HISS run on vacant O site near the boundary between non-crystalline SiO₂ and non-crystalline InGaZnO₄, 4.3 Å deep in amorphous InGaZnO₄ measured from interface 2, site bonded to 4 Zn atoms, Fermi level at its own VBM, O₂ molecules as reservoir (remark: one site in one model; includes a wider rearrangement of the stack; not checked against measurements) finished: formation energy (q = 0) = 4.09 eV
CCSD(T)//ωB97X-D3(BJ) run on abstraction reaction MoO₂Br₂ + H → MoO₂Br + HBr in the gas phase (remark: the same calculation in ωB97M-V missed its lab check on activation energies; a far lower saddle may exist; its basis overbinds saddles with such heavy atoms, so the barrier is probably too low) finished: Δ‡H at 298 K (doublet PES, referenced to separated reactants) = 25.0 kJ mol⁻¹
LAK on r2SCAN geometries run on ZnO (space group P63mc) doped with 2.6×10²¹ cm⁻³ Cd (6.25% of the Zn sublattice), neutral dopants on a regular lattice, r2SCAN cell of the dopant-free crystal, SOC off (remark: not checked against measurements) finished: number of itinerant carriers in the host bands per dopant = 0.00
r2SCAN run on an interstitial O2 molecule in amorphous In-Ga-Zn oxide (In:Ga:Zn = 3:1:1), charge -2, as a peroxide ion, with O bonded to Ga at 1.95 Å, In at 2.26 Å, and O bonded to Ga at 2.07 Å, In at 2.22 Å (remark: a learned potential made the glass) finished: length of the O-O bond = 1.465 Å, harmonic frequency of the defect's highest localized mode with the host clamped = 898 cm^-1, average Bader charge of those O atoms = -0.71 e